When AlSi2Te in P-3m1, #164 is calculated with HSE06 hybrid DFT, the theoretical Eg is 1.38 eV.
When the (101) surface of LiB2PN4 in I-42m is calculated with r2SCAN meta-GGA (remark: may be polar), the surface energy is 1.64 J/m2.
When rock-salt NbC in Fm-3m is calculated with r2SCAN meta-GGA, the formation enthalpy is -0.64 eV atom⁻¹. Measurements on NbC (Fm-3m) find a formation enthalpy of -33.6 kcal/mol (NaCl type, 298 K).
We ran r²SCAN+rVV10 on Na2ZnZrSe4 in Cm, #8 and found that its mass density is 4.62 g/cm3, its energy above the convex hull of competing phases is 79 meV/atom and its energy of cohesion is 3.88 eV atom⁻¹.